{"compound": "reduced-density amorphous InGaZnO4 (ρ = 5.53 g cm⁻³)", "system": "O atom (neighbours Ga at 1.91 Å (which has 5 O), Zn at 2.01 Å (4 O), Zn at 2.03 Å (4 O), Zn at 2.19 Å (5 O)), defect-free, melt-quenched sample 5", "method": "r²SCAN ΔSCF", "remark": "not checked against measurements; a learned potential made the glass", "O 1s BE shift vs. mean O BE of the defect-free film [eV]": 0.10}
{"compound": "beta-silicon nitride", "system": "carbon substitutional on silicon paired with an oxygen substitutional on nitrogen, charge -2, spin 1/2, on the N site with 3 Si at a mean 1.74 Å, about C1 symmetry, nucleus: Si with 1 O at 1.64 Å, 3 N at 1.75 to 2.08 Å and 1 C at 1.95 Å, 1.95 Å from the atom with the most spin", "method": "PBEsol on HSE06 geometries", "remark": "the isotropic part lacks core polarization", "Si-29 contact hyperfine constant [MHz]": 28.6, "b(²⁹Si) (A∥ = a + 2b) [MHz]": 1.03}
{"compound": "one Na atom on unsupported monolayer h-BN with one missing N atom", "method": "rev-vdW-DF2 on r²SCAN+rVV10 geometries", "remark": "the same calculation in r2SCAN+rVV10 missed its lab check", "Eb at the lowest-energy site, relative to the free atom (positive = bound) [eV]": 1.07, "transition-state energy relative to the isolated atom, for passage through the sheet [eV]": 3.69, "energy at the most stable site relative to an adatom on the pristine sheet [eV]": -0.92, "saddle-point energy for permeation through the sheet, relative to an adatom on the pristine sheet [eV]": 3.84}
{"compound": "monoclinic hafnium oxide", "space_group": "P21/c", "system": "fluorine at an interstitial site paired with hydrogen at an interstitial site, M_tot = 0 μ_B at q = 0, M_tot = 1 μ_B at q = -1", "method": "HSE06", "remark": "one charge is never the lowest (negative U); from an extrapolated curve; such barriers missed their lab check, and real ones can be far lower", "height of the crossing point above the initial-state minimum in the configuration coordinate diagram, electron capture at q = 0 [eV]": 0.16, "Marcus electron-capture barrier, q = 0 [eV]": 0.17}
{"compound": "Ru(0001) surface with a monolayer of hydrogen adsorbed at fcc hollow sites", "system": "C atom (bonded to H, C and N; one of 2 alike) of intact adsorbed 1,3-dimethylimidazol-2-ylidene, at a coverage of 0.99/nm²", "method": "PBEsol ΔSCF on r²SCAN+rVV10 geometries", "remark": "not checked against measurements; at best metastable, as a reacted form is lower; the hole is probably overscreened in this small cell; a charge-transfer final state, so the main line may lie higher", "core-level C 1s binding-energy shift (relative to C bonded to H, C and N in gaseous IMe, after adding the adsorbate-free surface's work function) [eV]": 0.00}
{"compound": "sphalerite zinc telluride", "system": "nickel at an interstitial site", "method": "r²SCAN+rVV10 with HSE06 band edges", "remark": "a lower state may be missing", "ZPL of the conduction-band-to-defect transition (initial charge state +1) [eV]": 1.61, "dFC (electron capture, initial charge state +1) [eV]": 0.18, "mean phonon energy Eph for capture of an electron by the +1 charge state [meV]": 19, "lower bound on the Huang–Rhys factor S for electron capture in charge state +1": 9.2, "classical CC-diagram barrier to nonradiative electron trapping by a defect of charge +1 [eV]": 2.92, "emission linewidth at 300 K for electron capture by the +1 charge state [eV]": 0.23}
{"compound": "Si-N bond breaking by H2O in the water-solvated Si(CH2SiH3)(OH)2-NHSiH3 cluster model of SiCN", "system": "+3 explicit H2O, pure H2O, direct, no adduct", "method": "r²SCAN-D4/SMD//B3LYP-D4", "remark": "this method missed its lab check", "complexation free energy at 25 °C (reactant complex minus separated reactants) [kJ/mol]": 6.9, "free energy of activation for Si–O bond formation with Si–N bond cleavage and 3 hydrogen transfers at 25 °C, measured from the isolated reactants [kJ/mol]": 85.9, "relative Gibbs energy of the post-reaction complex (25 °C, separated reactants as zero) [kJ/mol]": -27.6}
{"compound": "MoP", "space_group": "P-6m2", "system": "free-standing 3.08 nm thick (10-10) film, 22 atomic layers, unlike faces with the top one P-terminated, 300 K, current along [1-210]", "method": "RPBE on rescaled r²SCAN geometries", "remark": "not checked against measurements", "ballistic-limit G/W [G₀/nm]": 21.2, "ballistic electrical conductance divided by cross-section area [×10¹⁵ S/m²]": 0.529, "ballistic conductance per area normalized to the bulk value": 0.876, "CRTA conductivity divided by the bulk value at identical τ": 0.717}
{"compound": "alpha-cristobalite SiO2 (101) surface carrying 4.9 × 10¹⁴ single silanols/cm²", "system": "gain peak (mostly the O-H stretch of weakly hydrogen-bonded OH bonded to Si) in the infrared difference spectrum (after less before, reacting groups only, field normal to the surface, 20 cm-1 line width) of the step O-H* + GaMe3 → O-GaMe2* + CH4, cell covering 1.6 square nanometres", "method": "r²SCAN+rVV10", "remark": "such values missed their lab check in r2SCAN+rVV10; the product may have lower forms", "ν̃_harm [cm^-1]": 3636}
{"compound": "a shorted capacitor of tetragonal (P4mm) PbTiO3 (001) between Pt(001) electrodes", "system": "17 cation planes thick, ending in TiO2, fcc Pt strained to fit the film, abrupt single-domain model, with Zr in place of all the outermost cations at its top interface, polarized away from the top interface, planes counted from the interface that the polarization points away from", "method": "r²SCAN+rVV10", "remark": "not checked against measurements", "plane-resolved DOS at E = EF in cation plane no. 7 [per eV per cation]": 1.4e-06, "plane-resolved DOS at E = EF in cation plane no. 8 [per eV per cation]": 1.2e-07, "plane-resolved DOS at E = EF in cation plane no. 9 [per eV per cation]": 1.9e-06, "plane-resolved DOS at E = EF in cation plane no. 10 [per eV per cation]": 6.4e-07, "plane-resolved DOS at E = EF in cation plane no. 11 [per eV per cation]": 3.5e-05, "plane-resolved DOS at E = EF in cation plane no. 12 [per eV per cation]": 1.2e-05}
{"compound": "Sc-substituted wurtzite GaN (33.3% cation-site substitution)", "system": "uniform switching path through layered-hexagonal, (0001) film, ε_biax = 0%, one quasirandom Ga32Sc16N48 cell", "method": "LDA", "remark": "not checked against measurements", "transition-state energy for polarization switching, relative to the initial polar state [meV per formula unit]": 308.5, "end-point energy difference of the switching path (final minus initial) at fixed dopant arrangement [meV per formula unit]": 0.6}
{"compound": "the aqueous conversion of [NbOF3(OH)(H2O)]⁻ (distorted octahedral, singlet) to [NbOF3(OH)]⁻ (square pyramidal, singlet)", "system": "balanced by liquid water", "method": "LC-ωPBE-D3(BJ)/SMD//B3LYP-D4 with no outer waters", "remark": "not checked against measurements", "standard free energy change ΔG° at 25 °C [kJ/mol]": 2.4}
{"compound": "gaseous Mo(NtBu)(NMe2)2", "system": "name: (tert-butylimido)bis(dimethylamido)molybdenum", "method": "PBE0-D3(BJ)//ωB97X-D3(BJ)", "remark": "not checked against measurements; a ground state's spin is unsure", "IE_v [eV]": 5.39, "ionization energy (adiabatic) [eV]": 5.40, "adiabatic electron affinity Eea [eV]": 0.61}
{"compound": "iridium", "space_group": "Fm-3m", "system": "freestanding 4-nm-thick (111)-oriented thin film, 18-atomic-layer film with current flowing along [1-21] at 300 K", "method": "PBEsol + non-self-consistent spin-orbit coupling on rescaled r²SCAN geometries", "remark": "not checked against measurements; a lower magnetic state may have been missed", "conductance per unit width in the ballistic limit (Fermi energy shifted by -0.2 eV) [G₀/nm]": 82.8, "conductance per unit width in the ballistic limit (Fermi energy shifted by -0.1 eV) [G₀/nm]": 82.8, "conductance per unit width in the ballistic limit (Fermi energy shifted by +0.1 eV) [G₀/nm]": 81.2, "conductance per unit width in the ballistic limit (Fermi energy shifted by +0.2 eV) [G₀/nm]": 83.3}
{"compound": "Pt adsorbed on free-standing monolayer 1T-HfS2", "method": "HSE06", "remark": "not checked against measurements", "binding energy of the free neutral atom to the sheet (positive if bound) [eV]": 3.86}
{"compound": "gas-phase reaction MoO2(OEt)2 → MoO2(OEt) + OEt", "method": "a collision-limit estimate on ωB97M-V//PBE0-D3(BJ)", "remark": "not checked against measurements", "log10(k∞,max/s⁻¹) at 200 °C": -22.8, "log10(k∞,max/s⁻¹) at 300 °C": -15.2, "log10(k∞,max/s⁻¹) at 400 °C": -9.9}